Simulation summary

According to r2SCAN+rVV10 with HSE06 band edges, R3̄m GaGeTe(0001) covered by Pm3̄m TmAu(110) (remark: this method failed a lab check: a barrier's change between two metals on one substrate; 4f levels left out) has an electron Schottky barrier of 0.33 eV and a hole Schottky barrier of 0.47 eV.
At the r2SCAN with hybrid band edges level, amorphous Zr0.6Pr0.4O1.8 on monolayer WSe2 (remark: a learned potential made the glass; this method failed its lab check; 4f levels left out) shows a conduction band offset Ec(insulator) − Ec(semiconductor) of 2.228 eV and a valence band offset Ev(semiconductor) − Ev(insulator) of 1.626 eV.
According to r2SCAN with HSE06 band edges, PdZn in contact with β-Ga₂O₃(010) (remark: this method failed its lab check) has an electron Schottky barrier of 0.54 eV and a hole Schottky barrier of 3.65 eV.
At the r2SCAN+rVV10 with HSE06 band edges level, R3m BaTiO₃(112̄0) covered by P6₃/mmc Ru(0001) (remark: this method failed a lab check: a barrier's change between two metals on one substrate) shows an electron Schottky barrier of 0.26 eV and a hole Schottky barrier of 3.40 eV.
According to r2SCAN+rVV10 with HSE06 band edges, Pnma NiGe(101) on P63/mmc InSe(0001) (remark: this method failed a lab check: a barrier's change between two metals on one substrate) has an electron Schottky barrier of 0.27 eV and a hole Schottky barrier of 0.85 eV.
According to r2SCAN+rVV10 with HSE06 band edges, Pm-3m YPd3(100) on C2/m Al2O3(100) (remark: this method failed a lab check: a barrier's change between two metals on one substrate) has an electron Schottky barrier of 2.52 eV and a hole Schottky barrier of 4.12 eV.
At the r2SCAN with HSE06 band edges level, WB₂ in contact with O-terminated diamond(111) (remark: this method failed its lab check) shows an electron Schottky barrier of 3.96 eV and a hole Schottky barrier of 1.34 eV.
At the r2SCAN with HSE06 band edges level, PtBi₂ in contact with InGaAs₂(001) (remark: this method failed its lab check) shows an electron Schottky barrier of 0.15 eV and a hole Schottky barrier of 0.37 eV.
At the r2SCAN with HSE06 band edges level, VIr₃ in contact with diamond(110) (remark: this method failed its lab check) shows an electron Schottky barrier of 4.30 eV and a hole Schottky barrier of 0.99 eV.
At the r2SCAN with HSE06 band edges level, Rh in contact with Si(110) shows an electron Schottky barrier of 0.65 eV and a hole Schottky barrier of 0.46 eV. Experimentally, Rh on Si has a Schottky barrier for electrons of 0.72 eV (300 K, n-type, highest reported value).
According to r2SCAN+rVV10 with HSE06 band edges, monolayer arsenene on Zn(0001) (remark: this method failed a lab check: a barrier's change between two contacts, against spectra) has an electron Schottky barrier of 0.625 eV and a hole Schottky barrier of 1.48 eV.
At the r2SCAN+rVV10 with HSE06 band edges level, 1L MoSSe (S side down)/NiSi₂(110) (remark: this method failed a lab check: a barrier's change between two contacts, against spectra) shows an electron Schottky barrier of 0.641 eV and a hole Schottky barrier of 1.306 eV.
At the r2SCAN with HSE06 band edges level, Yb₃Ge₅ in contact with 6H-SiC(0001̄) (remark: this method failed its lab check) shows an electron Schottky barrier of 2.27 eV and a hole Schottky barrier of 0.64 eV.
According to DFT (r2SCAN), C-for-Si substitution at the Al/Si interface, Al(001) on Si(001) (1.69×10¹⁴ per cm²) (remark: an idealized interface; this method failed its lab check) has a ΦBn of 0.64 eV and a Schottky barrier height for holes of 0.14 eV.
At the r2SCAN with HSE06 band edges level, LaZn5 on AlGaN2(000-1) (remark: this method failed its lab check) shows an electron Schottky barrier of 1.79 eV and a hole Schottky barrier of 2.40 eV.
According to r2SCAN with HSE06 band edges, RhSn₂ in contact with ZnSe(110) (remark: this method failed its lab check) has an electron Schottky barrier of 1.08 eV and a hole Schottky barrier of 1.21 eV.